HSE06 hybrid DFT predicts that the H interstitial in θ-aluminum(III) oxide (charge 0, spin 1/2, about Cs symmetry, nucleus: Al with 6 O at 1.85 to 2.01 Å, 4.01 Å from the atom with the most spin, mean of 2 alike) (remark: this charge is never the stable one; the isotropic part lacks core polarization) has an aluminum-27 A-tensor principal value closest to zero of 15.2 MHz, a ²⁷Al principal hyperfine constant A_ii (middle in magnitude) of 15.3 MHz and a largest-magnitude principal value of the ²⁷Al hyperfine tensor of 19.2 MHz.